SrCu$_4$Au$_3$O$_{12}$ in Im$\bar{3}$, #204 by DFT (r2SCAN) => nearest neighbours (Au–O) 1.99 Å, nearest neighbours (Cu–O) 1.99 Å, nearest neighbours (Sr–O) 2.65 Å
Ca$_2$Rh$_5$ZnAs$_2$ in P4/mbm, #127 by DFT (r2SCAN) => nearest neighbours (Rh–As) 2.44 Å, nearest neighbours (Rh–Zn) 2.73 Å, nearest neighbours (Ca–As) 2.75 Å
Na$_2$LiBiBr$_6$ in R3, #146 by r2SCAN+rVV10 => nearest neighbours (Li–Br) 2.71 Å, nearest neighbours (Bi–Br) 2.85 Å, nearest neighbours (Na–Br) 2.90 Å
YNi$_4$Sn$_6$ in I$\bar{4}$2m, #121 by DFT (r2SCAN) => nearest neighbours (Ni–Sn) 2.51 Å, nearest neighbours (Y–Ni) 3.16 Å
Yb$_2$Fe$_3$Si$_5$ in P4/mnc, #128 by DFT (r2SCAN) => nearest neighbours (Fe–Si) 2.31 Å, nearest neighbours (Yb–Si) 2.77 Å
TiPt$_2$Au in P4/mmm, #123 by DFT (r2SCAN) => nearest neighbours (Pt–Pt) 2.71 Å, nearest neighbours (Ti–Pt) 2.73 Å, nearest neighbours (Pt–Au) 2.79 Å
Hg$_2$Co$_2$O$_2$(SO$_4$)$_2$·H$_2$O in Pbcm, #57 by r2SCAN+U => nearest neighbours (H–O) 0.99 Å, nearest neighbours (S–O) 1.47 Å, nearest neighbours (Hg–O) 2.03 Å, nearest neighbours (Co–O) 2.05 Å
NaNpI$_6$ in R$\bar{3}$, #148 by r2SCAN+U => nearest neighbours (Np–I) 2.97 Å, nearest neighbours (Na–I) 3.23 Å
In$_2$SiSeS$_2$ in C2/m, #12 by r2SCAN+rVV10 => nearest neighbours (Si–S) 2.10 Å, nearest neighbours (Si–Se) 2.25 Å, nearest neighbours (In–S) 2.89 Å, nearest neighbours (In–Se) 3.05 Å
K$_4$Na$_2$Pd(HIO$_6$)$_2$·8H$_2$O in P$\bar{1}$, #2 by DFT (r2SCAN) => nearest neighbours (H–O) 0.97 Å, nearest neighbours (I–O) 1.83 Å, nearest neighbours (Pd–O) 2.00 Å, nearest neighbours (Na–O) 2.34 Å, nearest neighbours (K–O) 2.68 Å
Gd$_4$N$_2$Se$_2$S in C2/m, #12 by DFT (r2SCAN) => nearest neighbours (Gd–N) 2.16 Å, nearest neighbours (Gd–S) 2.85 Å, nearest neighbours (Gd–Se) 2.87 Å
LaCuAl$_4$Ge$_2$ in R$\bar{3}$m, #166 by DFT (r2SCAN) => nearest neighbours (Cu–Al) 2.45 Å, nearest neighbours (Al–Ge) 2.57 Å, nearest neighbours (La–Ge) 3.08 Å
La$_2$MnPd$_9$ in P4/mmm, #123 by DFT (r2SCAN) => nearest neighbours (Mn–Pd) 2.74 Å, nearest neighbours (Pd–Pd) 2.74 Å, nearest neighbours (La–Pd) 2.94 Å
LiMnPO$_4$·H$_2$O in Pna2$_1$, #33 by r2SCAN+U => nearest neighbours (H–O) 0.97 Å, nearest neighbours (P–O) 1.54 Å, nearest neighbours (Li–O) 1.92 Å, nearest neighbours (Mn–O) 2.02 Å
Ca$_8$Ag$_2$Au in C2/m, #12 by DFT (r2SCAN) => nearest neighbours (Ca–Au) 2.90 Å, nearest neighbours (Ca–Ag) 3.09 Å
CaC2O4N4H6 in P21/c by r2SCAN+rVV10 => nearest neighbours (N–H) 1.02 Å, nearest neighbours (C–O) 1.26 Å, nearest neighbours (Ca–O) 2.24 Å